Simulation summary

crystal, system, theory, remark, energy relative to the start at s = 0.35 Å [meV per 5-atom cell], energy relative to the start at s = 0.68 Å [meV per 5-atom cell], energy relative to the start at s = 1.02 Å [meV per 5-atom cell], energy relative to the start at s = 1.35 Å [meV per 5-atom cell], energy relative to the start at s = 1.69 Å [meV per 5-atom cell], energy relative to the start at s = 2.11 Å [meV per 5-atom cell]
monolayer AlGaSe3 in the α-In2Se3 structure with atomic sequence Se–Al–Se–Ga–Se from bottom to top, "polar form: 4-fold metal down, uniform switching, fixed cell, starting 4-fold down and 6-fold up, s = path length over all atoms", r2SCAN+rVV10, not checked against measurements, 2.2, 6.3, 8.2, 3.1, -7.0, -16.4